DFT results

## NH2-terminated α-cristobalite SiO2(101) (4.9 NH2/nm²), Sn atom (in C6H18N3Sn; bonded to 3 N, and to N of the surface) of the adsorbed product of the step N-H* + Sn(NMe2)4 → N-Sn(NMe2)3* + HNMe2, surface coverage 0.61 nm⁻²
r²SCAN ΔSCF on r²SCAN+rVV10 geometries results
remark: its lab check passed, but had no case like this; one of several forms of this termination; the surface is metastable, as it has a lower form; its calibration, in a metal, may not carry over; the product may have lower forms
Sn 3d5/2 core ionization energy (relative to the vacuum level of the surface with no adsorbate, calibrated using one experimental peak): 490.74 eV